First-principles data

According to optB88-vdW//rev-vdW-DF2, adsorbed CH3O on Si-terminated NbSi2(10-12) (remark: the same calculation in rev-vdW-DF2 missed its lab check) has a reaction energy to form it from the gases CH4, H2O and H2 of -0.37 eV.